First-principles data

At the r²SCAN level, a (101) slab of Pd-Au-Al compound PdAuAl4 (P4/mmm) (10.3 Å thick film) shows a mean distance to the nearest neighbour of 2.515 Å, a distance between the film's outermost nuclei of 7.973 Å and a shortest distance between two atoms of 2.485 Å.